HfMoN$_{2}$ (No. 187); DFT-PBE; density of states within about 0.2 eV of the Fermi level: 0.612 states/eV per atom; mean Fermi velocity: 2.862 10⁵ m/s
ferroelectric lithium niobate (No. 161), neutral lithium self-interstitial, 40-atom cell, from the pure elements; DFT-PBEsol; formation energy: -0.68 eV
NiClI (No. 160), nanosheet, 1 layer; PBE+D3(BJ) (remark: doubtful); electron affinity: 4.72 eV
YTaO4 (I-4m2); HSE06@PBE; computed band gap: 4.44 eV [lab value: YTaO4 (phase not stated): optical gap = 5.0 eV (luminescence excitation spectrum)]
quartz (silica) (No. 154), (0001) slab, 5.5 Å film; HSE06@PBE; computed band gap: 5.40 eV [lab value: bulk SiO2 (quartz, P3121): band gap = 9.0 eV (approximate)]
B$_{3}$As$_{2}$Sb (No. 44); MACE-MPA-0 (machine-learned potential); volume: 15.2 Å³/atom
FeNi$_{4}$ (No. 12), silver on the nickel site, 1 in 24; DFT-PBE; lattice constant a: 7.968 Å; lattice constant b: 3.564 Å; lattice constant c: 5.633 Å; mean distance from the doped site to its 12 nearest neighbours: 2.592 Å; change in volume per atom: 2.106 %
HfZr3V2Re6 (P3m1); SevenNet-l3i5 (machine-learned potential); bulk modulus: 234 GPa
Hf$_{3}$SnS$_{4}$Se$_{2}$Te$_{2}$, nanosheet; PET-OMAD-S (machine-learned potential); formation energy: -1.04 eV/atom
MoS$_{2}$ (molybdenum disulfide), rhenium on the molybdenum site in a sheet, 25% Re; TPSS; work function: 4.02 eV
ordered AlP$_{0.2}$As$_{0.6}$Sb$_{0.2}$ (010) surface (No. 44), 6.1 Å film; DFT-PBEsol (remark: doubtful: it includes the strain energy of another functional's geometry); surface energy: 0.82 J/m2
ScAlSb$_{2}$ (No. 160), neutral aluminum-on-antimony antisite defect (next to 3 Al and 1 Sc), 28-atom cell, from the pure elements; DFT-r2SCAN (remark: doubtful: it includes the strain energy of another functional's geometry); formation energy: 2.84 eV